ZrMoS4 (P-6m2, hexagonal), Br_S defect (next to 3 Zr), 1 in 16; DFT-PBE (remark: doubtful: it includes the strain energy of another functional's geometry); substitutional energy: -0.37 eV
Sc2GaAlO6 (R3), neutral Li interstitial, 40-atom cell; DFT-PBEsol (remark: doubtful); total spin moment per cell: 0.001 μ_B; largest local spin magnetic moment μ_spin: 0.000 μ_B